First-principles data

Task: estimate the r2SCAN+U result for Cu2VO3 (space group Pccm).
Answer: density ρ 4.44 g/cc

Task: estimate the r²SCAN result for Ca17CuFMo6O35 (space group P1).
Answer: density ρ 3.81 g/cc, formation energy ΔE_cp relative to the most competing phases 31 meV per atom and cohesive energy per atom 5.75 eV per atom